crystal & symmetry & system & theory & remark & result \\
\hline
triclinic Ta$_{2}$Sn$_{3}$SSe$_{9}$ & P1 & neutral point defect V$_\text{Se}$ (site 9 of 9), 30-atom supercell & vdW-DF3-opt1 & - & theoretical largest gap near E$_{F}$ 0.242 eV; theoretical gap between the highest occupied and lowest unoccupied levels 0.242 eV \\
monoclinic Ba$_{4}$Sn$_{2}$Bi$_{5}$ & P2/m & - & DFT-LDA & - & ΔE$_{f}$ -0.8 eV per atom \\
monoclinic NbV$_{2}$Ga$_{2}$ & C2/m & (0 0 1) facet, 9.7 Å thick film & HSE03 & doubtful & WF 2.9 eV \\
LaBiO4 & - & (001) film, about 10 Å thick (on the ordered crystal's own axes) & HSE06 hybrid DFT & - & valence band maximum below the vacuum level 6.8 eV \\